First-principles data

hexagonal silicon carbide (SiC) (space group P6₃mc), 4H polytype, in tension along [2-1-13], other stresses relaxed by DFT-r2SCAN => Si-C bond length (most elongated bond of this type) under a tensile strain of 0% 1.894 Å, Si-C bond length (most elongated bond of this type) under a tensile strain of 1% 1.906 Å, Si-C bond length (most elongated bond of this type) under a tensile strain of 2.5% 1.926 Å, Si-C bond length (most elongated bond of this type) under a tensile strain of 5% 1.962 Å, Si-C bond length (most elongated bond of this type) under a tensile strain of 7.5% 2.002 Å, Si-C bond length (most elongated bond of this type) under a tensile strain of 10% 2.047 Å